rhombohedral AgCuAl₂ (space group R3m)
functional: PBE
resistivity–mean free path product in the basal plane: 9.140 10⁻¹⁶ Ω m²
product of resistivity and electron mean free path along the c direction: 9.931 10⁻¹⁶ Ω m²

2H-elemental silver
functional: PBE
resistivity–mean free path product in the basal plane: 8.561 10⁻¹⁶ Ω m²
product of resistivity and electron mean free path along the c direction: 9.130 10⁻¹⁶ Ω m²